With TASK, we obtain for nitrogen substituting for oxygen together with added fluorine near the amorphous Al2O3/amorphous InGaZnO4 interface (6.5 Å deep in a-InGaZnO4, measured from interface 1) (remark: one site in one model; shallow levels aren't counted; includes a wider rearrangement of the stack; its depth differs with its charge) a stable charge with the Fermi level at the VBM of amorphous InGaZnO4 of 4 e and a stable charge with the Fermi level at the CBM of amorphous InGaZnO4 of -2 e.

With r2SCAN meta-GGA, we obtain for V_O defect in the interface region of a-SiO2 on a-InGaZnO4, interface model 2 (3.2 Å deep in the a-InGaZnO4 layer measured from interface 1, bonded to 2 Ga and 1 Zn) (remark: one site in one model; shallow levels aren't counted; a nearby site is lower; a lower state of another sort isn't counted; a lower structure may be missing) a stable charge with the Fermi level at the VBM of amorphous InGaZnO4 of 2 e and a stable charge with the Fermi level at the CBM of amorphous InGaZnO4 of 0.00 e.